A neutral Ar interstitial in BaZnGa2Al (I-4m2) (25-atom cell) was studied in r²SCAN, where its density of states within about 0.4 eV of the Fermi level equals 0.255 states/eV per atom. ordered HgSe<sub>0.2</sub>Te<sub>0.8</sub>(100) surface (I-4) (10.2 Å film) was studied in DFT-LDA, where its electron affinity equals 4.18 eV. GaPdY<sub>2</sub> (P4/mmm) was studied in HISS, where its density of states within about 0.2 eV of the Fermi level equals 0.453 states/eV per atom and its mean Fermi velocity equals 5.494 10⁵ m/s. Within r²SCAN, CoNiSi(001) surface (Pnma) (10.5 Å film) is found to have a surface energy of 2.38 J/m2. The point defect Ti<sub>In</sub> (6-fold site) in CdIn<sub>4</sub>MgO<sub>8</sub> (C2/m) (1 in 8) was studied in GGA-PBEsol, where its substitution energy equals -3.60 eV. The (100) surface of Pd2Au2Bi (P4/mbm) (7.2 Å film) was studied in GGA-PBEsol, where its density of states within about 0.2 eV of the Fermi level equals 0.409 states/eV per atom. LaLuN<sub>4</sub>O<sub>2</sub>Ta<sub>2</sub> (Fmm2) was studied in MACE-MPA-0 (machine-learned potential), where its formation energy equals -1.97 eV/atom. Within HSE, the point defect Pb<sub>S</sub> (q = 0) (site 2 of 3) in CdPb<sub>5</sub>S<sub>6</sub> (P-3m1) (36-atom cell) is found to have a computed widest gap near the Fermi level of 0.240 eV, a computed gap between filled and empty levels of 0.000 eV, a net spin moment of the cell of 2 μB and a largest spin moment on one atom of 0.529 μB. CoHfRuSc (P4mm) was studied in GGA-PBEsol, where its lattice constant a equals 3.162 Å, its lattice constant c equals 6.240 Å, its density equals 10.21 g/cm³, its mean distance to the nearest neighbour equals 2.709 Å and its shortest distance between two atoms equals 2.684 Å. A thin (001)-oriented layer of NaS<sub>2</sub>Sb (about 11 Å thick, with Ag for the outermost Na) was studied in optB86b-vdW, where its electron affinity equals 4.84 eV. Within rev-vdW-DF2, the (001) surface of Y2HfN3 (I4/mmm) (14.1 Å film) is found to have a density of states within about 0.2 eV of the Fermi level of 0.278 states/eV per atom. Measurements on undoped CdTe (F-43m) find a band gap of 1.49 eV (300 K). The point defect Hg<sub>Cd</sub> in cinnabar-type CdTe (P3<sub>1</sub>21) (1 in 12) was studied in HSE, where its computed widest gap near the Fermi level equals 0.690 eV and its computed gap between filled and empty levels equals 0.690 eV.